Calculated properties

- Ca2O(OH)2 (P-3m1), (0001) surface: r2SCAN+rVV10 surface energy σ 0.18 J/m2
- DyCo₂RuB₂ (Cmmm, orthorhombic): r2SCAN formation enthalpy -0.46 eV atom⁻¹
- ZrO2: monoclinic ZrO2 with 2 N and 3 H added, in charge state +1, structure da7dd2: PBEsol ΔE vs. initial structure 0.62 eV
- aluminum arsenate (R32): r2SCAN net magnetization 0.00 μB/atom